{"compound": "MoRb2Cl4Br2", "space_group": "I4/mmm", "system": "on the lattice of Cs2MoCl4Br2", "method": "r²SCAN", "net spin moment [μB per atom]": 0.2}
{"compound": "ZrAg2RbKTe4", "space_group": "P2", "method": "r²SCAN", "directional harmonic mean hole mass ⟨1/mh*⟩⁻¹ [m₀]": 0.692}
{"compound": "NiFePt2Ca4N2", "space_group": "I4/mmm", "system": "+1.6% biaxial strain in the (001) plane, other dimensions held", "method": "MACE-MPA-0 (machine-learned potential)", "strain energy Es [meV per atom]": 5.385, "mean biaxial stress (tension positive) [GPa]": 2.951}
{"compound": "AgK2Cs3Sb2", "space_group": "R-3m", "system": "-1.5% biaxial strain in the (0001) plane", "method": "GGA-PBEsol", "lowest zone-center optical phonon frequency (negative if imaginary) [cm-1]": 37.48}
{"compound": "Ba2Pd3Ga", "space_group": "Pmm2", "system": "on the lattice of Ba2Au3Ga", "method": "BEEF-vdW", "N(E) within ~0.2 eV of EF [states/eV per atom]": 0.503}
{"compound": "D019 Fe3Ga", "space_group": "P63/mmc", "method": "HSE", "remark": "doubtful", "lowest zone-center optical phonon frequency (negative if imaginary) [cm-1]": 85.58}
{"compound": "Ba3Sc2Cu2O5S2", "space_group": "I4/mmm", "system": "-1.5% uniaxial strain along [001]", "method": "GGA-PBEsol", "strain energy Es [meV per atom]": 0.855, "uniaxial tensile stress (negative in compression) [GPa]": -1.129}
{"compound": "LaMo2Sn2C", "space_group": "P4/mmm", "method": "r2SCAN+SOC", "formation energy [eV atom⁻¹]": -0.2}